DFT results

| crystal | space group | case | theory | remark | result |
|---|---|---|---|---|---|
| TaVNi$_2$Al$_2$ | P$\bar{4}$m2 | - | DFT-r2SCAN | - | average volume per atom 15.0 Å³/atom |
| Hf$_2$TiSiC$_4$ | P3m1 | - | DFT-PBEsol | - | lowest optical-branch frequency at the BZ center (negative for an imaginary mode) 45.92 cm-1 |
| NiPt$_3$ | R$\bar{3}$m | - | PBEsol+DMFT | - | maximum dynamically screened moment of a d shell in the paramagnetic state 0.454 Bohr magnetons; max. instantaneous d moment 1.072 Bohr magnetons; mass enhancement factor 1.720 |
| Hf$_2$Mo$_3$VC$_6$ | P3m1 | lattice fixed to that of Hf$_2$Ta$_3$VC$_6$ | DFT-r2SCAN | - | mean nearest-neighbour (NN) spacing 2.212 Å; average distance from the Mo site to its 6 nearest neighbors 2.225 Å |
| Zn$_2$STe | P3m1 | (11$\bar{2}$0) in-plane biaxial strain of +2.4%, no out-of-plane cell relaxation | HISS | - | calculated direct gap E$_g$,dir 1.325 eV; strain energy per atom 12.21 meV per atom; direction-averaged in-plane stress σ$_{ip}$ (positive for tension) 3.236 GPa |
| LaMoO4 | C2/c | - | vdW-DF2 | - | DOS within ~0.4 eV of E$_F$ 0.333 states/eV per atom; electron spin polarization in an energy window around E$_F$ 68.54 %; highest spin magnetic moment among all atomic sites 0.691 Bohr magnetons |
| Ta$_2$MoN$_3$ | R32 | under uniaxial strain of +2% in the [0001] direction | DFT-r2SCAN | - | lowest optical-branch frequency at the BZ center (negative for an imaginary mode) 190.6 cm-1 |
| Ag$_2$CdGeS$_2$Se$_2$ | C2 | - | PET-MAD-S 1.6 (machine-learned potential) | - | Debye temperature from elastic constants 188.0 K |
| L12 Pt$_3$Sn | - | - | mBEEF | - | DOS within ~0.2 eV of E$_F$ 0.296 states/eV per atom; ⟨v$_F$⟩ 3.363 10⁵ m/s |
| WMn$_2$Pt | P4/mmm | under uniaxial strain of -0.8% in the [110] direction | WC | - | net spin moment 0.49 μ_B/atom |
| Cu$_3$VS$_2$Te$_2$ | Cmm2 | - | SCAN | doubtful: it includes the strain energy of another functional's geometry | ΔH$_f$ -0.49 eV per atom |
| YPt$_3$P | P4mm | - | DFT-HSE06 | - | calculated E$_{gap}$ 0.00 eV |
| Cd$_2$Zn$_2$S$_3$Te | R3m | - | DFT-HSE06 | - | calculated direct gap E$_g$,dir 0.516 eV |
| WAgNi$_4$ | F$\bar{4}$3m | - | r2SCAN+rVV10 | - | ΔH$_f$ 0.18 eV per atom |
| GaAlAs$_2$ | P2$_1$/m | - | DFT-r2SCAN | - | calculated E$_{gap}$ 0.52 eV |
| LaIn$_2$BiTe$_4$ | P2/m | - | BEEF-vdW | doubtful: the gap is so narrow that the bands may be crossed or inverted | calculated E$_{gap}$ 0.12 eV |